[transition-state theory on rev-vdW-DF2//r2SCAN+rVV10] amorphous InGaZnO4 with a surface OH concentration of 6.9 per nm², reaction O-AlEt2* + H2O → O-AlEt(OH)* + C2H6 (co-reactant's ligand exchange; following O-H* + AlEt3 → O-AlEt2* + C2H6; the grafted Al is bonded to one O and one OH of the surface), slab model with a 1.16 nm² lateral cell (remark: r2SCAN+rVV10 missed its lab check on barriers; one patch of a glass that a learned potential made; the reference surface relaxed to a lower form): log10(k/s⁻¹) from the adsorbed state at 300 °C = 6.8, log10(k/s⁻¹) from the adsorbed state at 400 °C = 7.6
[transition-state theory on r2SCAN+rVV10] H-terminated Si(111), reaction SnCl4(g) + H* → SnCl3* + HCl(g) (exchange with a surface group; the two bonds swap partners) at a surface Si atom, simulation box cross-sectional area: 1.15 nm2 (remark: not checked against measurements; other bonds change too): log10(k/s⁻¹) from the adsorbed state at 800 °C = 4.8
[transition-state theory on RPBE//r2SCAN+rVV10] hydroxylated (-111) surface of monoclinic HfO2, bearing 2.3 terminal and 2.3 bridging OH groups per square nanometre, reaction O-H* + Hf(OiPr)4 → O-Hf(OiPr)3* + iPrOH (first ligand exchange), slab model with a 1.31 nm² lateral cell (remark: r2SCAN+rVV10 missed its lab check on barriers; the products lie above the transition state): log10(k/s⁻¹) from the adsorbed state at 100 °C = 5.7, log10(k/s⁻¹) from the adsorbed state at 200 °C = 7.2, log10(k/s⁻¹) from the adsorbed state at 300 °C = 8.1
[transition-state theory on r2SCAN+rVV10] amorphous SiO2 with a surface OH concentration of 4.1 per nm², reaction O-H* + O-Hf(NEt2)3* → (O)2Hf(NEt2)2* + HNEt2 (later ligand exchange; following O-H* + Hf(NEt2)4 → O-Hf(NEt2)3* + HNEt2; the grafted Hf is bonded to one O of the surface), slab model with a 1.45 nm² lateral cell (remark: this method missed its lab check on barriers; may be largely strain; one patch of a glass that a learned potential made): log10[k(100 °C)/s⁻¹] = 11.7, log10[k(200 °C)/s⁻¹] = 11.9, log10[k(300 °C)/s⁻¹] = 12.0, log10[k(400 °C)/s⁻¹] = 12.1